[PBEsol] rhombohedral barium nickel oxide Ba6Ni5O15 (#155), Pt_Ni center (site 2 of 3), 1/5 substitution: energy of substitution = 0.44 eV